Simulation summary

monoclinic Pd$_2$PtCd$_2$Se$_8$ [C2/m] was studied in r²SCAN, where its crystal density equals 6.875 g/cm3, its average nearest-neighbour interatomic distance equals 2.536 angstrom, its a equals 12.42 angstrom, its b equals 7.595 angstrom, its cell length c equals 6.634 angstrom and its lattice angle β of the conventional cell equals 102.5 degrees. monoclinic PdCo$_2$Sn$_4$ [C2/m] (+1.6% biaxial strain in the (100) plane) was studied in HISS, where its atomic volume equals 18 Å³/atom. Within r2SCAN+D3(BJ)-ATM, C6H11NO2 [P-1] (+0.5% uniaxial strain along [010]) (remark: doubtful: a label or description may not fit the structure that was computed) is found to have a computed direct band gap of 5.371 eV. Within rev-vdW-DF2, rhombohedral NbMoSe$_4$ [R3m] (at 8 GPa) is found to have an average DOS within approximately ±0.4 eV of the Fermi level of 0.377 states/eV per atom. Within SevenNet-0+D3(BJ) (machine-learned potential), orthorhombic BaCdH$_4$F$_8$ [F222] (remark: without LO-TO splitting) is found to have a maximum zone-center phonon frequency (no LO-TO splitting) of 1574 cm-1. Within GGA-PBEsol, cubic Fe$_3$Cu [Fm$\bar{3}$m] is found to have a magnetization M of 1.8 μB per atom. VPt5 [P4/mmm] was studied in MS1, where its atomic volume equals 14 Å³/atom. cubic BaSrHgSn [F$\bar{4}$3m] was studied in r²SCAN, where its isotropic Poisson ratio (VRH) equals 0.221, its v$_L$ (polycrystal) equals 3.028 km/s, its transverse elastic wave velocity in the polycrystal equals 1.812 km/s and its elastic-constant Debye temperature T$_D$ equals 182.2 K. tetragonal Mn$_4$Fe [I4/m] was studied in BLYP, where its average DOS within approximately ±0.2 eV of the Fermi level equals 1.550 states/eV per atom, its near-E$_F$ spin polarization equals 42.65 % and its largest on-site spin moment equals 2.027 μB. Within GGA-PBEsol, hexagonal CdAg$_3$ [P6$_3$/mmc] (on the lattice of PdAg3) is found to have an average DOS within approximately ±0.2 eV of the Fermi level of 0.240 states/eV per atom. Within SevenNet-l3i5 (machine-learned potential), Sr4NbSb3O14 [Cm] (-1% biaxial strain in the (001) plane) is found to have an atomic volume of 14 Å³/atom. Within GGA-PBEsol, CuInSn [P4mm] (at 2 GPa) is found to have an average DOS within approximately ±0.2 eV of the Fermi level of 0.403 states/eV per atom. Within GGA-PBEsol, cubic Ba$_4$Ga$_6$O$_{12}$S [I$\bar{4}$3m] is found to have a heat of formation of -2.3 eV/atom. Within r²SCAN, orthorhombic PdPtS$_4$ [Pca2$_1$] is found to have a crystal density of 6.955 g/cm3, an average nearest-neighbour interatomic distance of 2.267 angstrom, an a of 5.921 angstrom, a b of 11.64 angstrom, a cell length c of 5.955 angstrom and a S-site bond length averaged over the 4 nearest neighbours of 2.463 angstrom. Within r²SCAN, rhombohedral Ba$_4$IrO$_6$ [R$\bar{3}$c] is found to have a largest on-site spin moment of 0.597 μB. Within SevenNet-l3i5 (machine-learned potential), Ru2RhNi2Al5 [R-3m] is found to have a Hill-averaged shear modulus G$_H$ of 54.53 GPa, a Young's modulus (Voigt–Reuss–Hill average) of 150.1 GPa, an elastic constant C$_{11}$ of 287.6 GPa, an elastic constant C$_{12}$ of 164.0 GPa, an elastic constant C$_{13}$ of 160.8 GPa and an elastic constant C$_{33}$ of 275.3 GPa. Within r2SCAN-L, monoclinic Ba$_2$SnTe$_3$ [C2/c] (remark: doubtful) is found to have a directionally averaged hole effective mass (harmonic mean) of 1.477 m_e. Within r2SCANh, monoclinic C$_6$H$_{14}$N$_4$O$_6$ [P2$_1$/c] (+4.5% biaxial strain in the (100) plane, other dimensions held) is found to have a computed band gap of 4.5 eV. Within PET-MAD-S 1.6 (machine-learned potential), Cu2HgSnTe4 [I-4] is found to have a heat of formation of -0.2 eV/atom. Within HSE, tetragonal PtRh$_4$ [I4/m] is found to have a B$_0$ of 290 GPa. Within r2SCAN+D3(BJ), monoclinic C$_{22}$H$_{14}$N$_2$ [P2$_1$/c] (remark: doubtful) is found to have a directionally averaged hole effective mass (harmonic mean) of 2.405 m_e. cubic Cs$_2$NbI$_6$ [Fm$\bar{3}$m] (+2.4% biaxial strain in the (110) plane) was studied in LDA (remark: doubtful: a missing or small moment may come from starting with too little spin, or none), where its computed band gap equals 0.0 eV. Within PBEsol+DMFT, trigonal RuCo$_6$Ag$_3$ [P3m1] is found to have a computed band gap of 0.0 eV. orthorhombic HfSi$_2$O$_6$ [C222] (at 20 GPa) was studied in r²SCAN, where its computed band gap equals 2.6 eV.